Calculated properties

Crystal; Space group; Case; Theory; Remark; Result
Dy2MgTiO6; P21/c; (111) surface; r2SCAN; -; γ_surf 1.40 J/m²
AlB2-type titanium diboride (0001); #191; -; r2SCAN; -; γ_surf 4.42 J/m²
Pa3Ni4Si4; Immm; -; r2SCAN; -; formation energy per atom -0.76 eV/atom
GaSiO3; I41/a; -; r2SCAN+rVV10; -; mean atomic volume 15.1 Å³/atom
Th2Cu2Sn; P4/mbm; (111) surface; r2SCAN; -; E_vac − EF 3.34 eV
BiSbTe3; #160; -; r2SCAN+rVV10 with the gap of HSE06, with independent particles; -; "film extinction coefficient at 193 nm 1.12; film n at 193 nm 1.20"
Hf4SiN2; Cmcm; -; r2SCAN, from the optical spectrum; -; Drude plasma frequency 2.89 eV
HgBi2; P-3m1; (01-12) surface; r2SCAN; perhaps lowered by a distortion; γ_surf 0.28 J/m²